When a C atom (in a molecule with no bond to the surface; bonded to 3 H and C; one of 2 alike) of intact adsorbed iPrOH on α-cristobalite SiO2(101) with 4.9 single silanols per nm² (coverage 0.61 per nm²) is calculated with r2SCAN on r2SCAN+rVV10 geometries, the C Bader charge (ground state) is 0.09 e, the Bader charge of C with the core hole (hole charge included) is -1.11 e, the adsorbate Bader electron gain in the core-hole state (overstates charge transfer) is 0.05 and the max–min spread in initial-state C 1s chemical shifts among like atoms is 0.06 eV.
We ran r2SCAN on r2SCAN+rVV10 geometries on a C atom (bonded to 2 O and C, and to N of the surface) of intact adsorbed CF3COOH on pristine TiN(100) (surface coverage 0.86 nm⁻²) (remark: at best metastable, as a reacted form is lower) and found that its C Bader charge (ground state) is 1.49 e, its Bader charge of C with the core hole (hole charge included) is 0.30 e and its adsorbate Bader electron gain in the core-hole state (overstates charge transfer) is 0.96.
We ran r2SCAN on r2SCAN+rVV10 geometries on a C atom (bonded to 3 H and C) of intact adsorbed EtOH on uncovered (110) face of molybdenum (surface coverage 0.89 nm⁻²) and found that its C Bader charge (ground state) is 0.01 e, its Bader charge of C with the core hole (hole charge included) is -1.12 e and its adsorbate Bader electron gain in the core-hole state (overstates charge transfer) is 0.40.
We ran r2SCAN on r2SCAN+rVV10 geometries on a C atom (in C6H6N; bonded to N and 2 C) of the adsorbed product of the step OH* + aniline → NHPh* + H2O on hydroxylated monoclinic HfO2(-111), with 2.3 terminal OH and 2.3 bridging OH per nm² (coverage 0.76 per nm²) (remark: the product may have lower forms) and found that its C Bader charge (ground state) is 0.44 e, its Bader charge of C with the core hole (hole charge included) is -0.82 e and its adsorbate Bader electron gain in the core-hole state (overstates charge transfer) is 0.19.
We ran r2SCAN on r2SCAN+rVV10 geometries on a C atom (in C6H5S; bonded to H and 2 C, and to Ru of the surface; C-C 1.44 to 1.45 Å, C-surface Ru 2.20 Å; one of 3 alike) of reacted PhSH (split into C6H5S (on O and Ru) and H (on Ru)) on Ru(0001), with a quarter layer of O in hcp hollows (2×2) (coverage 0.99 per nm²) (remark: other products may be lower) and found that its C Bader charge (ground state) is -0.07 e, its Bader charge of C with the core hole (hole charge included) is -1.20 e, its adsorbate Bader electron gain in the core-hole state (overstates charge transfer) is 0.86 and its max–min spread in initial-state C 1s chemical shifts among like atoms is 0.38 eV.
When a C atom (in C3H8Si; bonded to 3 H and Si; one of 2 alike) of reacted SiMe3Cl (split into C3H8Si (on N and Si), H (on N) and Cl (on Si)) on clean β-Si3N4(0001) surface (surface coverage 0.67 nm⁻²) is calculated with r2SCAN on r2SCAN+rVV10 geometries (remark: the surface is metastable, as it has a lower form; other products may be lower), the C Bader charge (ground state) is -0.70 e, the Bader charge of C with the core hole (hole charge included) is -1.40 e, the adsorbate Bader electron gain in the core-hole state (overstates charge transfer) is 0.17 and the max–min spread in initial-state C 1s chemical shifts among like atoms is 0.10 eV.
We ran r2SCAN on r2SCAN+rVV10 geometries on a C atom (bonded to 3 H and C; one of 2 alike) of intact adsorbed iPrOH on Ir(111)-(2×2) with 0.25 ML of O in fcc sites (surface coverage 0.98 nm⁻²) and found that its C Bader charge (ground state) is 0.05 e and its max–min spread in initial-state C 1s chemical shifts among like atoms is 0.14 eV.
When a C atom (bonded to 2 H, N and C; one of 4 alike) of intact adsorbed SiH2(NEt2)2 on bare α-Al2O3(0001) (coverage 0.73 per nm²) is calculated with r2SCAN on r2SCAN+rVV10 geometries (remark: partly dissociated, with a bond stretched by over 18%), the C Bader charge (ground state) is 0.30 e, the Bader charge of C with the core hole (hole charge included) is -0.76 e and the adsorbate Bader electron gain in the core-hole state (overstates charge transfer) is 0.11.
When a C atom (bonded to H and 2 C; one of 2 alike) of intact adsorbed benzotriazole on p(2×2) asymmetric-dimer reconstruction of clean Si(100) (surface coverage 0.85 nm⁻²) is calculated with r2SCAN on r2SCAN+rVV10 geometries, the C Bader charge (ground state) is 0.07 e and the max–min spread in initial-state C 1s chemical shifts among like atoms is 0.21 eV.
We ran r2SCAN on r2SCAN+rVV10 geometries on a C atom (in C12H13Ru; bonded to 2 H and 2 C; one of 2 alike) of reacted (benzene)(1,3-cyclohexadiene)ruthenium (split into C12H13Ru (on Al and Ru) and H (on Ru)) on pristine RuAl(110) (surface coverage 1.00 nm⁻²) (remark: other products may be lower; the hole is probably overscreened in this small cell; a charge-transfer final state, so the main line may lie higher) and found that its Bader charge of C with the core hole (hole charge included) is -1.05 e and its adsorbate Bader electron gain in the core-hole state (overstates charge transfer) is 0.82.
We ran r2SCAN on r2SCAN+rVV10 geometries on a C atom (bonded to 3 H and C) of intact adsorbed acetic acid on pristine NiAl(110) (surface coverage 1.08 nm⁻²) (remark: at best metastable, as a reacted form is lower) and found that its C Bader charge (ground state) is 0.04 e.
When a C atom (in CH3; bonded to 3 H, and to Ga of the surface) of reacted SiMe3(NMe2) (split into C4H12NSi (on Ga and N) and CH3 (on Ga)) on pristine GaN(10-10) (surface coverage 1.01 nm⁻²) is calculated with r2SCAN on r2SCAN+rVV10 geometries (remark: other products may be lower), the C Bader charge (ground state) is -0.43 e, the Bader charge of C with the core hole (hole charge included) is -1.24 e and the adsorbate Bader electron gain in the core-hole state (overstates charge transfer) is 0.37.